Calculated properties

| Crystal | Case | Functional | Remark | ΔE_vac relative to the adsorbate-free surface [eV] |
|---|---|---|---|---|
| am-SiO2 with a surface OH concentration of 4.1 per nm² | intact adsorbed trimethyl(pyrrolidino)silane, adsorbed at a surface density of 0.69 × 10¹⁴ per cm² | r2SCAN on r2SCAN+rVV10 geometries | one small patch, and a learned potential made the glass; the surface is metastable, as it has a lower form; at best metastable, as a reacted form is lower | -0.54 |
| hydroxylated m-HfO2(-111) slab with 2.3 singly coordinated and 2.3 bridge-bonded OH groups per nm² of surface | adsorbed product of the step O-Hf(NMe2)3* + H2O → O-Hf(NMe2)2(OH)* + HNMe2 (earlier: Hf(NMe2)4 binds at O-H and loses NMe2 as HNMe2), adsorbed at a surface density of 0.76 × 10¹⁴ per cm² | r2SCAN on r2SCAN+rVV10 geometries | the product may have lower forms | -0.66 |
| (0001)-oriented α-Al2O3 with its surface hydroxylated to 15.3 bridging OH per nm² | intact adsorbed HfCl4, adsorbed at a surface density of 0.73 × 10¹⁴ per cm² | r2SCAN on r2SCAN+rVV10 geometries | - | 2.01 |